Computed values

Li7CuTe2O10 (P-1) / an optimally tuned hybrid (PBE-based, with a spin-orbit correction) / min. direct gap minus E$_g$ (optimally tuned hybrid DFT) 0.11 eV
Zn$_2$BeP$_2$ (P1, No. 1) / an optimally tuned hybrid (PBE-based, with a spin-orbit correction) / min. direct gap minus E$_g$ (optimally tuned hybrid DFT) 0.00 eV